Simulation summary

formula & space group & system & experimental value & method & remark & result \\
\hline
Ba3CaSe4 & P4/mmm & - & - & HSE06 hybrid DFT & - & unit-cell parameter a 4.602 Å; cell parameter along the c axis 12.92 Å; calculated density 4.660 g/cc; avg. NN distance r$_{NN}$ 3.138 Å \\
TiSn2S3Se3 & R3 & +2% uniaxial strain along [11-20] & - & rev-vdW-DF2 & - & strain-induced change in total energy 2.348 meV atom⁻¹; uniaxial normal stress (compression negative) 1.617 GPa \\
MnFeGe & Pmmn, no. 59 & (001) plane strained biaxially by +2.4%, remaining dimensions unchanged & - & DFT (PBEsol) & - & D(E) averaged from about 0.2 eV below to about 0.2 eV above E$_F$ 0.594 states/eV per atom; DOS spin polarization near E$_F$ -45.58 %; largest atomic spin magnetic moment 2.845 μB; E$_{MCA}$ (positive: easy axis, negative: easy plane) -0.080 meV atom⁻¹; MCA energy density (+ easy axis, − easy plane) -0.966 MJ/m³; element-resolved orbital moment for the most magnetic element 0.027 μB \\
BiAlB$_2$O$_6$ & C2, no. 5 & - & - & DFT (PBEsol) & doubtful & reciprocal of the direction-averaged inverse hole effective mass 2.016 mₑ \\
Sr$_3$Pb$_5$O$_8$ & I4mm, no. 107 & using the Ba$_3$Pb$_5$O$_8$ cell parameters & - & DFT (PBEsol) & - & calculated bandgap energy 1.8 eV \\
NbS$_2$ & R3m, no. 160 & - & - & rMS-RPBEl & - & D(E) averaged from about 0.2 eV below to about 0.2 eV above E$_F$ 0.676 states/eV per atom \\
SnHg$_3$S$_4$ & P$\bar{4}$3m, no. 215 & biaxially strained by -1% in the (001) plane & - & evGW0@PBEsol & - & calculated bandgap energy 0.9 eV \\
Mg$_3$Zn$_3$Se$_5$Te & P3m1, no. 156 & - & - & DFT (PBEsol) & doubtful & relative permittivity ε$_r$ (electronic contribution, averaged over directions) 6.355; orientationally averaged refractive index in the long-wavelength limit 2.521 \\
Hf$_2$Ge & I4/mcm, no. 140 & biaxially strained by -1.6% in the (110) plane & - & DFT (PBEsol) & - & volume 18 A^3/atom \\
BaMnOsO6 & P312 & - & - & r2SCAN meta-GGA & - & net magnetization 0.4 μ_B/atom \\
CrCu$_4$Rh$_2$Pd & P$\bar{4}$m2, no. 115 & - & - & vdW-DF & - & net magnetization 0.2 μ_B/atom \\
TiWNiSi$_3$ & Amm2, no. 38 & - & - & SCAN & doubtful: it includes the strain energy of another functional's geometry & formation enthalpy -0.3 eV atom⁻¹ \\
MgAg$_2$SnSe$_4$ & I$\bar{4}$2m, no. 121 & - & - & r2SCAN meta-GGA & - & calculated density 5.117 g/cc; avg. NN distance r$_{NN}$ 2.587 Å; unit-cell parameter a 5.936 Å; cell parameter along the c axis 12.43 Å; average nearest-neighbor distance at the 4-coordinate Mg site 2.598 Å \\
zinc blende GaN & - & uniaxially strained by -1.6% along [110] & unstrained GaN (hexagonal, P63mc): hole mass 0.8 m_e (300 K) & mTASK & - & reciprocal of the direction-averaged inverse hole effective mass 0.414 mₑ \\
Ga7AlTe3Se5 & P3m1 & - & - & DFT-LDA & - & CBM effective mass 0.09 mₑ \\
ordered RuAs$_{1.5}$P$_{0.5}$ & Pm, no. 6 & biaxially strained by -2.4% in the (001) plane & - & r2SCAN0 & - & calculated bandgap energy 1.7 eV \\